{"formula": "(100) Fe1 Ge3 La1 surface", "sg": "I4mm", "case": "4.3 Å film", "xc": "SevenNet-0 (machine-learned potential)", "surface energy σ [J m-2]": 0.9}
{"formula": "Ag1 Al1", "sg": "Pm", "case": "neutral Ag vacancy (site 4 of 4), 32-atom cell, Ag-rich", "xc": "PET-OMAD-S (machine-learned potential)", "E_f [eV]": 0.7}